Simulation summary

r2SCAN gives Fe2Ni9Cu [P4/mmm] a magnetic moment of 1.0 μB/atom. r2SCAN gives PtFePdNi [P2/m] a magnetic moment of 1.2 μB/atom. OFR2 predicts that Rb₂MoOCl₅ [I4mm] (biaxial ε∥ = -1%, (110) plane) has a magnetic moment of 0.1 μB/atom. LAK predicts that LaMnO₃ (lanthanum manganite) [Pnma] has a magnetic moment of 0.8 μB/atom. PBEsol predicts that VFeCoGa [F4̄3m] (-1.6% strain applied along the [001] axis) has a magnetic moment of 0.2 μB/atom. HSE06 predicts that Ca₂RuO₄ (dicalcium ruthenate) [Cmce] (external pressure of 4 GPa) has a magnetic moment of 0.3 μB/atom. TPSS predicts that Rb₃ReH₆ [Fm3̄m] has a magnetic moment of 0.2 μB/atom. PBEsol predicts that NbMoPt₆ [P4/mmm] has a magnetic moment of 0.3 μB/atom.